Calculated properties

r2SCAN meta-GGA predicts that CaLaPd2Al4 (space group Amm2) has a computed band gap of 0.0 eV. HSE06 hybrid DFT predicts that Cu2SnF8 (space group C2/m) has a computed band gap of 4.0 eV.